DFT results

Compound; Space group; Case; Theory; Remark; net spin within the atom's Voronoi cell [electrons]
diamond cubic silicon; #227; Fe interstitial defect next to a H interstitial defect, charge 0, spin 3/2, about Cs symmetry, nucleus: Si with 4 Si at 2.34 to 2.35 Å, 4.83 Å from the atom with the most spin; DD-PBE0 on HSE06 geometries; -; 0.037
4H-silicon carbide; #186; missing Si atom next to an O interstitial defect, 4H polytype, charge +1, spin 1/2, on the hexagonal site of Si, about Cs symmetry, nucleus: Si with 4 C at 1.87 to 1.98 Å, 3.15 Å from the atom with the most spin; r2SCAN on HSE06 geometries; a lower, rearranged state exists; 0.001